| compound | symmetry | method | Debye temperature from elastic wave velocities [K] |
|---|---|---|---|
| CoRu3Pd4Si4 | I-42m | PET-OMat-S (machine-learned potential) | 285.1 |
| Sr2Cu2MgO2Se2 | I4/mmm | HSE06 | 377.0 |
| InCuNiPd | I-4m2 | PBEsol | 315.2 |
| GaAgPt2 | P4/mmm | PBEsol | 262.1 |
| InAl2Y6Cd3 | Immm | PBEsol | 281.3 |
| PtSn2HfS8 | C2/m | PBEsol | 260.4 |
| YSi2NbO8 | I-4m2 | r2SCAN | 695.1 |
| TlHF2 | R-3m | PBEsol | 102.4 |